Computed values

Calculations on the hydrogen interstitial in As4 Cd1 P10 Pb1 [Pnma] with the study of a defect (r2SCAN, against HSE06's band edges) yield a defect formation energy at mid-gap under the most favorable growth conditions of 1.31 eV and a formation energy of H_i⁺ at the VBM of 0.33 eV.